First-principles data

Task: estimate the rev-vdW-DF2 result for an ordered monolayer of the thiol C18H38S (R-SH → RS* + ½ H2, R = octadecyl) on unmodified RuAl (110) surface (grafting density 3.19 molecules/nm², 2 per simulation cell) (remark: r2SCAN+rVV10's magnetism here may be an artefact).
Answer: number of gauche bonds in the tails 0 per cell, mean number of bonds to the surface 2 per molecule and mean bond length from the molecule's S to the surface's Ru 2.34 Å

Task: estimate the HISS result for a near-interfacial V_Ge center in a GeO₂-on-Ge(001) stack (site with 4 bonded Ge neighbours, 7.9 Å into Ge from interface 1) (remark: one site in one model; one charge is only metastable; a nearby site is lower; a lower state of another sort isn't counted; not converged with the cell's size; the same calculation in HSE06 missed its lab check).
Answer: transition level above valence band of Ge (-3/-4) 1.19 eV

Q: What does RPBE//rev-vdW-DF2 give for the reaction Si2Cl6* → 2 SiCl3* on Si-terminated IrSi(011) (axes b < a < c) precovered with 7.6 Cl per nm² (1.57 nm² cell) (remark: the layer rearranges into a higher form than its reference, and a lower one may exist; only an estimate, as no saddle converged; the reactant is unbound in this method, so this means little)?
A: The activation barrier from the adsorbed reactant is 5.88 eV.

Q: What does r2SCAN on HSE06 geometries give for Ti on Ga's site next to interstitial O in β-Ga2O3 in C2/m (charge 0, spin 1/2, on the Ga site with 6 O at a mean 2.00 Å, about C1 symmetry, nucleus: O with 3 Ga at 1.84 to 1.93 Å, 2.24 Å from the atom with the most spin) (remark: this charge is never the stable one)?
A: The quadrupole coupling eQVzz/h of ¹⁷O is 4.77 MHz and the net spin on the atom (in its Voronoi cell) is 0.106 electrons.

Task: estimate the HSE06-D3(BJ)//r2SCAN+rVV10 with a CCSD(T) cluster correction result for the etch step (*Si)2(*SiH)Si• + CH2F2(g) → (*Si)2(*SiH)SiF + CH2F(g) (the dangling bond taking F from CH2F2) on Si(100)-(2×1), with one H on each dimer atom (1.18 nm² cell) (remark: not checked against measurements).
Answer: adsorption energy before reaction (negative if bound) -0.17 eV, reaction energy (from the separated reactants to the separated products) -0.61 eV, reaction energy (from the separated reactants to the adsorbed products, before desorption) -0.80 eV and desorption energy of the gaseous product 0.19 eV

Q: What does DFT (r2SCAN) give for an O atom (bonded to 4 In; 3.23 Å from the defect) at interstitial H (charge -1; as a hydroxyl; nearest metals Zn at 2.5 Å, In at 2.6 Å, In at 2.8 Å, Zn at 2.8 Å and In at 3.5 Å) in amorphous indium-zinc oxide (1:1 In:Zn) (remark: not checked against measurements; a learned potential made the glass; it may ionize in a larger cell; metals trap two of the electrons, and in HSE06 such forms are almost never as stable as charge +1; includes a lasting rearrangement of the glass; without the cell's charged background, about 0.2 eV higher per unit of positive charge; with the core hole its sign may differ)?
A: The initial-state O 1s binding-energy shift (relative to its element's mean in the defect-free film) is 0.35 eV and the initial-state O 1s binding-energy shift (relative to the same atom without the defect) is 0.22 eV.

Task: estimate the r2SCAN-D4/SMD//B3LYP-D4 result for the aqueous oxidation of the Ge-Ge bond of Ge(OGeH3)3-GeH3 (a cluster model of germanium under its native oxide) by peracetic acid (stepwise oxidation mechanism, 3 additional explicit waters, etchant concentration 1 mol/L) (remark: this method missed its lab check; the change with temperature is unreliable; B3LYP-D4 and ωB97M-V disagree, so the saddle may be misplaced; ωB97M-V's barriers for Ge and SiGe are far above those from measured etch rates).
Answer: log10 of the Eyring rate per bond in s⁻¹ (80 °C, 1 mol/L of etchant) 1.1

Q: What does DFT (LDA) give for a two-layer MoSSe stack with atomic planes S, Mo, Se, Se, Mo, S from bottom to top, in AbA AbA stacking (strain: -2% biaxial, stacking order: bottom → top, anions: uppercase) (remark: not checked against measurements)?
A: The energy relative to AbA BcB stacking is 58.45 meV per unit cell and the interlayer spacing between the facing atomic planes is 3.826 Å.

Q: What does r2SCAN+rVV10 give for diamond(100)-(2×1) whose dimer atoms each carry one H, with 2.0 HCl adsorbed per nm² (lateral cell area of 1.01 nm²) (remark: a rebuilt layer, which a real surface needn't reach; from a provisional projection)?
A: The mean H-Cl ICOHP (added H bonded to 1 Cl) is -7.68 eV and the mean H-Cl bond order ICOBI (added H bonded to 1 Cl) is 0.87.

Task: estimate the r2SCAN molecular dynamics result for one impact of a neutral 15 eV Ar atom on bare amorphous Al₂O₃ (θ_i = 0°, aim point 0.1 Å off the centre of the largest gap between the top atoms, impact parameters 0.60 Å to O (1.6 Å below the top) and 1.78 Å to Al (1.7 Å below the top), T = 0 K, at the instant of maximum force on the projectile) (remark: one trajectory, not a mean; a learned potential made the glass).
Answer: force on the projectile 15.4 eV/Å, distance from the projectile to the nearest O atom 1.84 Å, depth of the projectile (below the host's highest atom, negative above it) 0.19 Å and kinetic energy of the projectile 6.70 eV

Q: What does r2SCAN+rVV10 give for a free-standing (-111) film of 6 cation layers cut from monoclinic (P21/c) Hf0.5Zr0.5O2 (Hf and Zr in alternate planes, with 2 H2O taken up on each face, doped with 1 Ge for Hf per 44 Å² cell, dopants in the second cation layer at the face with the higher vacuum level before doping) (remark: not checked against measurements; sensitive to the arrangement of H)?
A: The change on doping in the vacuum-level step (face with the higher vacuum level before doping minus face with the lower vacuum level before doping) is 0.02 eV.

Task: estimate the DFT (r2SCAN) result for a Ga atom (bonded to 4 O; 3.41 Å from the defect) at an O vacancy (charge 0; the missing O was bonded to 1 Ga and 2 Zn; nearest metals Zn at 1.3 Å, Ga at 1.6 Å, Zn at 2.2 Å, Zn at 3.4 Å and Ga at 3.4 Å) in amorphous gallium-zinc oxide (1:2 Ga:Zn) (remark: such values missed their lab check; a learned potential made the glass).
Answer: quadrupole coupling C_Q of ⁷¹Ga -10.6 MHz and field-gradient asymmetry η 0.82

Task: estimate the harmonic transition-state theory on r2SCAN+rVV10//rev-vdW-DF2 result for SiH₂F* → SiHF* + H* on the Ni/Si-terminated NiSi(010) surface (lattice parameters b < a < c) (remark: the same calculation in rev-vdW-DF2 missed its lab check on barriers; a bond is so stretched that an adsorbate may be little more than its pieces; the saddle has no imaginary mode on a rigid slab; the barrier may be too low, as DFT didn't follow the whole path).
Answer: log10 of the forward rate constant in s⁻¹ (200 °C) 10.2, log10 of the forward rate constant in s⁻¹ (300 °C) 10.7 and log10 of the forward rate constant in s⁻¹ (400 °C) 11.0

Task: estimate the hybrid DFT (HSE06) result for polar o-Hf₀.₅Zr₀.₅O₂ co-doped with cation-site Sc (3.12%) and anion-site F (1.56%) (zero stress, single Zr₁₆Hf₁₅ScO₆₃F SQS, single domain, axis 1 ∥ long axis, axis 3 ∥ P (fluorite reference)) (remark: not checked against measurements).
Answer: piezoelectric constant e33 -1.29 C/m², piezoelectric constant e31 -1.90 C/m², piezoelectric constant e32 -1.56 C/m², piezoelectric constant e15 -0.33 C/m² and piezoelectric constant e24 0.56 C/m²

Q: What does r2SCAN on HSE06 geometries give for a pair made of a substitutional F impurity at the O site and a substitutional N impurity at the O site in cubic yttria (charge -1, spin 1/2, about C1 symmetry, nucleus: O with 4 Y at 2.21 to 2.29 Å, 2.25 Å from the atom with the most spin) (remark: this charge is never the stable one)?
A: The net spin on the atom (in its Voronoi cell) is 0.067 electrons.

Q: What does TASK give for an Cl-decorated regular Si-Si bond near the Si₄O₅N₂/Si(001) interface (distance from interface 1 into the Si: 1.0 Å) (remark: one site in one model; shallow levels aren't counted; the passivant doesn't stay bonded at the defect)?
A: The stable charge with the Fermi level at the VBM of Si is 1 e and the stable charge with the Fermi level at the CBM of Si is -1 e.

Q: What does LDA on r2SCAN+rVV10 geometries give for a freestanding (011)-oriented ZrO₂ thin film 8 cation layers thick, cut from the ferroelectric orthorhombic Pca2_1 phase (polar along c, each face carrying 3 HCl per 38 Å² surface cell) (remark: not checked against measurements; it may have no barrier to the lower form; sensitive to the arrangement of H; only metastable)?
A: The vacuum level at the polarization's positive face minus that at its negative face is -0.30 eV.

Q: What does r2SCAN on HSE06 geometries give for a pair made of a substitutional Ga impurity at the In site and a substitutional N impurity at the O site in c-indium(III) oxide (charge +3, spin 1, on the In site with 6 O at a mean 2.19 Å, about C1 symmetry, nucleus: Ga with 4 O at 1.89 to 1.97 Å and 1 N at 2.06 Å, part of the defect, 2.06 Å from the atom with the most spin) (remark: the ground state is unsure; the isotropic part lacks core polarization; in a test radical the isotropic part was over 25% off the all-electron value)?
A: The isotropic ⁶⁹Ga hyperfine coupling a is 61.5 MHz and the axial ⁶⁹Ga hyperfine coupling b (A∥ = a + 2b) is 12.7 MHz.

Task: estimate the HSE06 on r2SCAN geometries result for a Ga atom (neighbours O at 1.86, 1.88 and 1.92 Å; nearest metal Zn at 2.77 Å; 1.89 Å from the defect) with the most spin in its sphere at an O vacancy holding one H (charge 0; as H on metal; the missing O was bonded to 1 Ga and 2 Zn; nearest metals Zn at 1.6 Å, Ga at 1.9 Å, Zn at 1.9 Å, Ga at 3.3 Å and Ga at 3.4 Å) in amorphous gallium-zinc oxide (1:1 Ga:Zn) (remark: a learned potential made the glass; this form is never the stable one in HSE06).
Answer: net s spin on the atom (in its PAW sphere) 0.165 electrons, net p spin on the atom (in its PAW sphere) 0.116 electrons and net d spin on the atom (in its PAW sphere) 0.007 electrons

Q: What does LAK on r2SCAN geometries give for an O atom (neighbours Ga at 1.84 Å (which has 4 O), Ga at 1.85 Å (3 O), Zn at 1.97 Å (4 O); 3.22 Å from the defect) at an O vacancy holding one H (charge 0; as H on metal; the missing O was bonded to 2 Ga and 1 Zn; nearest metals Ga at 1.8 Å, Ga at 1.9 Å, Zn at 2.1 Å, Zn at 3.5 Å and In at 3.7 Å) in a-InGaZnO (In:Ga:Zn = 1:4:1) (remark: a learned potential made the glass; it may ionize in a larger cell; this form is never the stable one in HSE06)?
A: The net s spin on the atom (in its PAW sphere) is 0.007 electrons and the net p spin on the atom (in its PAW sphere) is 0.064 electrons.

Q: What does harmonic transition-state theory on optB88-vdW//rev-vdW-DF2 give for the conversion of adsorbed CH₃CH₂OH to adsorbed CH₂CH₂OH plus adsorbed hydrogen on Ir(111) covered beforehand by 1.9 hfac per nm² (1.61 nm² cell, hfac: hexafluoroacetylacetonate) (remark: the same calculation in rev-vdW-DF2 missed its lab check on clean surfaces' barriers)?
A: The log10 of the forward rate constant in s⁻¹ (200 °C) is 5.1, the log10 of the forward rate constant in s⁻¹ (300 °C) is 6.4, the log10 of the forward rate constant in s⁻¹ (400 °C) is 7.3 and the log10 of the backward rate constant in s⁻¹ (300 °C, per site at unit coverages) is 8.0.

Task: estimate the DFT (r2SCAN) result for diffusion of the pair of substitutional B and a vacancy on Si sites along the (114)[1-10] symmetric tilt grain boundary in C11b WSi2 (remark: not checked against measurements).
Answer: segregation energy from the same defect in bulk WSi2 (negative if bound) -2.97 eV

Q: What does DFT-PBEsol give for a substitutional Rh impurity at the C site in 4H-silicon carbide (4H, Rh_C(k), q = -1, Rh atom relaxed off-site) (remark: from a small supercell, whose images affect the defect strongly)?
A: The on-site force constant of Rh (softest direction) is 18.5 eV/Å², the on-site force constant of Rh (intermediate direction) is 19.2 eV/Å² and the on-site force constant of Rh (stiffest direction) is 27.3 eV/Å².

Task: estimate the hybrid DFT (HSE06) result for an N dangling bond bonded to two Si, close to the interface of Si₃N₄ on polar GaN faces (Si₃N₄/GaN interface #2 (N-polar, (000-1)), 4.6 Å on the amorphous Si₃N₄ side) (remark: one site in one model; the glass itself may hold the carrier; the defect moves or rebonds away from this site; this method missed its lab check).
Answer: transition level above valence band of GaN (+1/0) 0.82 eV